{"formula": "wurtzite GaN with Lu on 33.3% of the cation sites", "case": "(0001) film at -1% biaxial strain, one quasi-random Ga32Lu16N48 cell", "xc": "r2SCAN+rVV10", "remark": "not checked against measurements", "a-axis length [Å]": 3.324, "cell parameter c [Å]": 5.318}
{"formula": "cation-deficient wurtzite Al₀.₇₅Sc₀.₂₅N with 2.08% of cation sites vacant to compensate Zr on 6.25% of cation sites", "case": "(0001) film, biaxial strain ε = +2%, one quasi-random cation arrangement in an Al₃₂Sc₁₂Zr₃N₄₈ cell", "xc": "r2SCAN+rVV10", "remark": "not checked against measurements", "a-axis length [Å]": 3.341, "cell parameter c [Å]": 4.811}
{"formula": "anatase TiO₂ supercell of 8 formula units with 2 Y substituting for Ti and 2 Cl for O", "case": "lowest-energy configuration found, relaxed to zero stress, space group P-1, parent anatase axes with a ≤ b", "xc": "DFT (LDA)", "remark": "not checked against measurements; functionals give different forms of the anatase cell", "unit-cell dimension a [Å]": 3.812, "lattice constant b [Å]": 3.886, "unit-cell edge length c [Å]": 10.536, "formula-unit volume [Å3]": 38.56, "maximum deviation of the cell angles from 90° [degrees]": 6.4}
{"formula": "wurtzite-structure AlN with 50% of its cation sites occupied by In", "case": "σ = 0, single SQS configuration, Al₂₄In₂₄N₄₈", "xc": "DFT-HSE06", "remark": "not checked against measurements", "a-axis length [Å]": 3.316, "cell parameter c [Å]": 5.335}
{"formula": "CaAu2Si2", "sg": "I4/mmm", "xc": "DFT-r2SCAN", "unit cell dimension a [Å]": 4.329, "cell parameter along the c axis [Å]": 10.056, "expt.": "a = 4.32, c = 10.02 Å (ThCr2Si2 type, single crystal, X-ray diffraction)"}
{"formula": "rutile TiO₂ with 4 Ti replaced by Ce in a supercell of 8 formula units", "case": "single quasi-random cell, stress σ = 0, SG P1, a ≤ b (ideal rutile axes)", "xc": "r2SCAN+rVV10", "remark": "not checked against measurements; the rutile cell is partly reconstructed", "unit-cell dimension a [Å]": 4.814, "lattice constant b [Å]": 4.832, "unit-cell edge length c [Å]": 3.345, "formula-unit volume [Å3]": 38.67, "maximum deviation of the cell angles from 90° [degrees]": 6.0}
{"formula": "LuCd2", "sg": "P6/mmm", "xc": "RPBE", "remark": "the lattice has imaginary phonons at 295 K in one or more functionals", "unit cell dimension a [Å]": 5.0102, "cell parameter along the c axis [Å]": 3.4183}
{"formula": "rock salt Al0.75Sc0.25N with Y on 2.08% of the cation sites", "case": "stress-free, one quasi-random Al35Sc12YN48 cell", "xc": "DFT (LDA)", "remark": "not checked against measurements", "a-axis length [Å]": 4.159}
{"formula": "lutetium-doped zinc blende AlN, 4.17 at.% on the cation sublattice", "case": "σ = 0, single SQS configuration, Al₄₆Lu₂N₄₈", "xc": "DFT-PBEsol", "remark": "not checked against measurements", "a-axis length [Å]": 4.406}
{"formula": "CaMo6S8", "sg": "R-3", "xc": "DFT-r2SCAN", "a-axis length of the hexagonal cell [Å]": 9.248, "c-axis length of the hexagonal unit cell [Å]": 11.373}
{"formula": "wz-GaN:Li,Nb with 4.17% Li and 4.17% Nb as percentages of all cation sites", "case": "σ = 0, single SQS configuration, Ga₄₄Li₂Nb₂N₄₈", "xc": "DFT-r2SCAN", "remark": "not checked against measurements", "a-axis length [Å]": 3.200, "cell parameter c [Å]": 5.189}
{"formula": "GaN with 33.3% cation-site Y doping in the layered-hexagonal (h-BN-type) phase, layers held planar", "case": "in-plane lattice fixed to that of wurtzite (0001) at -2% biaxial strain, one Ga₃₂Y₁₆N₄₈ special quasirandom structure", "xc": "r2SCAN+rVV10", "remark": "not checked against measurements", "a-axis length [Å]": 3.330, "cell parameter c [Å]": 5.626}